First-principles data

PBE0@PBE predicts that an atomically thin sheet of In6Se5S (+1% biaxial strain in its plane) has a calculated E_gap of 2.7 eV. PET-OMat-S (machine-learned potential) gives CrTiNbN3 [P3m1] (+2% biaxial strain in the (11-20) plane) a volume of 10 Å3/atom. SevenNet-l3i5 (machine-learned potential) predicts that Sc2GaN3 [#164] (on the lattice of Sc2InN3) has a Hill shear modulus of 40.46 GPa, a Young's modulus E in the Hill approximation of 110.7 GPa, a stiffness matrix element C11 of 270.1 GPa, a stiffness matrix element C12 of 99.20 GPa, a stiffness matrix element C13 of 51.45 GPa and a stiffness matrix element C33 of 312.6 GPa. PET-OMAD-S (machine-learned potential) predicts that In4Ga2Sb3As3 [Cm] has a volume of 29 Å3/atom. BLYP gives CsCl-type ruthenium monosilicide a stiffness matrix element C11 of 410.1 GPa. MACE-MPA-0 (machine-learned potential) predicts that MnCo3Pt2Pd2 [#47] has a frequency of the lowest Γ-point optical mode (negative values denote imaginary frequencies) of 87.15 1/cm. AM05 predicts that PbAl2ZrO6 [#121] has a calculated direct gap Eg,dir of 2.815 eV. PBEsol gives Hf2Zr3Pb [#187] a near-Fermi-level density of states (DOS, window half-width ≈ 0.2 eV) of 0.760 states/eV per atom. SevenNet-0 (machine-learned potential) gives Nb4CN3 [P-3m1] (+1.5% uniaxial strain along [0001], other dimensions held) a strain energy of 3.751 meV per atom and a tension-positive uniaxial stress of 6.817 GPa. Measurements on AlP (cubic, F-43m) find a density of 2.4 g/cm³ (300 K). PBE predicts that 2H-aluminium phosphide has a crystallographic density Dx of 2.299 g cm⁻³, an average nearest-neighbor distance ⟨dNN⟩ of 2.384 Å, an a-axis lattice constant of 3.891 Å, a lattice parameter c of 6.387 Å and an average of the 4 shortest interatomic distances from the P site of 2.387 Å. rev-vdW-DF2 gives GaAlAsSb [#25] a Hill shear modulus of 33.05 GPa, a Young's modulus E in the Hill approximation of 82.89 GPa, an isotropic Poisson ratio (VRH) of 0.254, a calculated Vickers hardness (empirical relation) of 4.991 GPa, a vL (polycrystal) of 4.660 km/s and a polycrystalline transverse sound velocity of 2.677 km/s. LDA predicts that ordered Si0.5Ge2.5N4 [#6] (-1.5% biaxial strain in the (001) plane) has an average electron effective mass of 0.33 mₑ.